DFT results

Q: What does Boltzmann equation in r2SCAN+U, with Ca's mass set to 89 give for monoclinic MoTaCa₂O₆ (P2₁/c) (temperature: 300, grain: 50, mass of: Ca, mass: 89.0) (remark: without scattering by spins)?
A: The κ_lat,b(300 K) from r²SCAN+U BTE calculations with the mass of one atomic species changed is 5.84 W m⁻¹ K⁻¹, the r²SCAN+U Boltzmann transport lattice thermal conductivity κ_lat along c at 300 K with one element assigned a different mass is 5.97 W m⁻¹ K⁻¹ and the orientation-averaged lattice thermal conductivity κ_lat with boundary scattering in 50 nm grains and a modified mass for one element (r²SCAN+U, BTE, T = 300 K) is 3.09 W m⁻¹ K⁻¹.

Task: estimate the Boltzmann equation in r2SCAN+U, with Fe's mass set to 127 result for monoclinic FeCuAg₂O₄ (P2/m) (temperature: 300, mass of: Fe, mass: 127.0) (remark: without scattering by spins).
Answer: κ_lat,b(300 K) from r²SCAN+U BTE calculations with the mass of one atomic species changed 14.76 W m⁻¹ K⁻¹ and r²SCAN+U Boltzmann transport lattice thermal conductivity κ_lat along c at 300 K with one element assigned a different mass 24.28 W m⁻¹ K⁻¹

Task: estimate the Boltzmann equation in r2SCAN+U, with Cr's mass set to 69.7 result for CuCrO2 (R-3m) (temperature: 300, mass of: Cr, mass: 69.7) (remark: without scattering by spins).
Answer: κ_lat,b(300 K) from r²SCAN+U BTE calculations with the mass of one atomic species changed 55.92 W m⁻¹ K⁻¹ and r²SCAN+U Boltzmann transport lattice thermal conductivity κ_lat along c at 300 K with one element assigned a different mass 68.14 W m⁻¹ K⁻¹

Q: What does Boltzmann equation in r2SCAN+U, with Sb's mass set to 53 give for orthorhombic VMnSbO₆ (Pbcn) (temperature: 300, mass of: Sb, mass: 53.0) (remark: without scattering by spins)?
A: The κ_lat,b(300 K) from r²SCAN+U BTE calculations with the mass of one atomic species changed is 4.51 W m⁻¹ K⁻¹ and the r²SCAN+U Boltzmann transport lattice thermal conductivity κ_lat along c at 300 K with one element assigned a different mass is 10.34 W m⁻¹ K⁻¹.

Task: estimate the Boltzmann equation in r2SCAN+U, with V's mass set to 99.4 result for triclinic V₂Ti₂O₇ (P-1) (temperature: 300, mass of: V, mass: 99.4) (remark: without scattering by spins).
Answer: κ_lat,b(300 K) from r²SCAN+U BTE calculations with the mass of one atomic species changed 9.99 W m⁻¹ K⁻¹ and r²SCAN+U Boltzmann transport lattice thermal conductivity κ_lat along c at 300 K with one element assigned a different mass 9.32 W m⁻¹ K⁻¹

Q: What does Boltzmann equation in r2SCAN+U, with Ba's mass set to 87.6 give for double perovskite MoNiBa₂O₆ (temperature: 300, grain: 50, mass of: Ba, mass: 87.6) (remark: without scattering by spins)?
A: The κ_lat,b(300 K) from r²SCAN+U BTE calculations with the mass of one atomic species changed is 7.63 W m⁻¹ K⁻¹, the r²SCAN+U Boltzmann transport lattice thermal conductivity κ_lat along c at 300 K with one element assigned a different mass is 7.63 W m⁻¹ K⁻¹ and the orientation-averaged lattice thermal conductivity κ_lat with boundary scattering in 50 nm grains and a modified mass for one element (r²SCAN+U, BTE, T = 300 K) is 4.63 W m⁻¹ K⁻¹.

Q: What does Boltzmann equation in r2SCAN+U+rVV10, with Mo's mass set to 300 give for tetragonal vanadyl molybdate (P4/n) (temperature: 300, mass of: Mo, mass: 300.0) (remark: without scattering by spins)?
A: The κ_lat,b(300 K) from r²SCAN+U BTE calculations with the mass of one atomic species changed is 6.51 W m⁻¹ K⁻¹ and the r²SCAN+U Boltzmann transport lattice thermal conductivity κ_lat along c at 300 K with one element assigned a different mass is 2.72 W m⁻¹ K⁻¹.

Q: What does Boltzmann equation in r2SCAN+U, with Te's mass set to 72.6 give for orthorhombic nickel tellurite (Pnma) (temperature: 300, grain: 20, mass of: Te, mass: 72.6) (remark: without scattering by spins)?
A: The κ_lat,b(300 K) from r²SCAN+U BTE calculations with the mass of one atomic species changed is 5.23 W m⁻¹ K⁻¹, the r²SCAN+U Boltzmann transport lattice thermal conductivity κ_lat along c at 300 K with one element assigned a different mass is 4.70 W m⁻¹ K⁻¹ and the orientation-averaged lattice thermal conductivity κ_lat with boundary scattering in 20 nm grains and a modified mass for one element (r²SCAN+U, BTE, T = 300 K) is 2.69 W m⁻¹ K⁻¹.

Task: estimate the Boltzmann equation in r2SCAN+U, with Mg's mass set to 300 result for tetragonal GaFeMgO₄ (P4₁22) (temperature: 300, mass of: Mg, mass: 300.0) (remark: without scattering by spins).
Answer: κ_lat,b(300 K) from r²SCAN+U BTE calculations with the mass of one atomic species changed 13.97 W m⁻¹ K⁻¹ and r²SCAN+U Boltzmann transport lattice thermal conductivity κ_lat along c at 300 K with one element assigned a different mass 15.56 W m⁻¹ K⁻¹

Task: estimate the Boltzmann equation in r2SCAN+U, with Mg's mass set to 65.4 result for monoclinic FeMgGe₂O₆ (C2/c) (temperature: 300, mass of: Mg, mass: 65.4) (remark: without scattering by spins).
Answer: κ_lat,b(300 K) from r²SCAN+U BTE calculations with the mass of one atomic species changed 7.84 W m⁻¹ K⁻¹ and r²SCAN+U Boltzmann transport lattice thermal conductivity κ_lat along c at 300 K with one element assigned a different mass 11.31 W m⁻¹ K⁻¹

Q: What does Boltzmann equation in r2SCAN+U, with Ni's mass set to 300 give for monoclinic NiCu₂SiO₅ (C2/m) (temperature: 300, mass of: Ni, mass: 300.0) (remark: without scattering by spins)?
A: The κ_lat,b(300 K) from r²SCAN+U BTE calculations with the mass of one atomic species changed is 5.71 W m⁻¹ K⁻¹ and the r²SCAN+U Boltzmann transport lattice thermal conductivity κ_lat along c at 300 K with one element assigned a different mass is 6.75 W m⁻¹ K⁻¹.

Q: What does Boltzmann equation in r2SCAN+U, with O's mass set to 64 give for Ni2GeO4 (Fd-3m) (temperature: 300, grain: 50, mass of: O, mass: 64.0) (remark: without scattering by spins)?
A: The κ_lat,b(300 K) from r²SCAN+U BTE calculations with the mass of one atomic species changed is 23.68 W m⁻¹ K⁻¹, the r²SCAN+U Boltzmann transport lattice thermal conductivity κ_lat along c at 300 K with one element assigned a different mass is 23.68 W m⁻¹ K⁻¹ and the orientation-averaged lattice thermal conductivity κ_lat with boundary scattering in 50 nm grains and a modified mass for one element (r²SCAN+U, BTE, T = 300 K) is 11.81 W m⁻¹ K⁻¹.

Task: estimate the Boltzmann equation in r2SCAN+U, with Mg's mass set to 300 result for cubic Mo₂MgO₄ (Fd-3m) (temperature: 300, grain: 50, mass of: Mg, mass: 300.0) (remark: without scattering by spins).
Answer: κ_lat,b(300 K) from r²SCAN+U BTE calculations with the mass of one atomic species changed 16.72 W m⁻¹ K⁻¹, r²SCAN+U Boltzmann transport lattice thermal conductivity κ_lat along c at 300 K with one element assigned a different mass 16.72 W m⁻¹ K⁻¹ and orientation-averaged lattice thermal conductivity κ_lat with boundary scattering in 50 nm grains and a modified mass for one element (r²SCAN+U, BTE, T = 300 K) 6.12 W m⁻¹ K⁻¹

Task: estimate the Boltzmann equation in r2SCAN+U, with Mn's mass set to 24.3 result for monoclinic MnTi₂O₁₀P₂ (P2₁/c) (temperature: 300, grain: 20, mass of: Mn, mass: 24.3) (remark: without scattering by spins).
Answer: κ_lat,b(300 K) from r²SCAN+U BTE calculations with the mass of one atomic species changed 4.09 W m⁻¹ K⁻¹, r²SCAN+U Boltzmann transport lattice thermal conductivity κ_lat along c at 300 K with one element assigned a different mass 4.37 W m⁻¹ K⁻¹ and orientation-averaged lattice thermal conductivity κ_lat with boundary scattering in 20 nm grains and a modified mass for one element (r²SCAN+U, BTE, T = 300 K) 2.52 W m⁻¹ K⁻¹

Task: estimate the Boltzmann equation in r2SCAN+U, with Gd's mass set to 56.5 result for orthorhombic TiGd₂O₅ (temperature: 300, mass of: Gd, mass: 56.5) (remark: without scattering by spins).
Answer: κ_lat,b(300 K) from r²SCAN+U BTE calculations with the mass of one atomic species changed 11.61 W m⁻¹ K⁻¹ and r²SCAN+U Boltzmann transport lattice thermal conductivity κ_lat along c at 300 K with one element assigned a different mass 6.29 W m⁻¹ K⁻¹

Q: What does Boltzmann equation in r2SCAN+U, with V's mass set to 180 give for trigonal VCa₂O₃ (P-3m1) (temperature: 300, mass of: V, mass: 180.0) (remark: without scattering by spins)?
A: The κ_lat,b(300 K) from r²SCAN+U BTE calculations with the mass of one atomic species changed is 19.16 W m⁻¹ K⁻¹ and the r²SCAN+U Boltzmann transport lattice thermal conductivity κ_lat along c at 300 K with one element assigned a different mass is 12.57 W m⁻¹ K⁻¹.